Computed values

La3RhIn3Sn2 (P-62m), (10-10) surface, 13.3 Å film by HSE (remark: doubtful: it includes the strain energy of another functional's geometry) => surface energy 0.82 J/m²
Ta2Pd3 (I4/mmm), (110) surface, film 7.9 angstroms in thickness by HSE (remark: doubtful: it includes the strain energy of another functional's geometry) => surface energy 2.25 J/m²
Pd6Sn2Si (P-62m), (10-10) surface, film 12.0 angstroms in thickness by r²SCAN => surface energy 1.30 J/m²
RuRh3 (P63/mmc), (0001) surface, film 6.5 angstroms in thickness by HISS (remark: doubtful: it includes the strain energy of another functional's geometry) => surface energy 2.44 J/m²